First-principles data

At the LDA level, PbSnPSb (space group R3m) shows an E_form of 0.25 eV atom⁻¹.

Experiment gives SiC (phase not stated) a formation enthalpy of -15 kcal/mol (298 K). At the PET-OMat-S (machine-learned potential) level, 33R-silicon carbide shows an E_form of -0.26 eV atom⁻¹.

Measurements on SiO2 (quartz α) find a formation enthalpy of -910.9 kJ/mol. At the LAK level, silica (SiO2) (space group P6_422) shows an E_form of -3.06 eV atom⁻¹.

At the PET-OMat-S (machine-learned potential) level, a 2D sheet of tungsten diselenide (WSe2) shows an E_form of -0.56 eV atom⁻¹.

According to SCAN, LaBiAl2O6 (space group I-42m) (remark: doubtful: it includes the strain energy of another functional's geometry) has an E_form of -3.00 eV atom⁻¹.

According to r2SCAN, Sc3AlN4 (space group P4/mmm) has an E_form of -1.91 eV atom⁻¹.

According to PBEsol+D3(BJ), SrPbF4 (space group P4/nmm) (remark: doubtful: it includes the strain energy of another functional's geometry) has an E_form of -3.04 eV atom⁻¹.

At the MACE-MPA-0 (machine-learned potential) level, MnRu3 (space group Pmmm) shows an E_form of 0.07 eV atom⁻¹.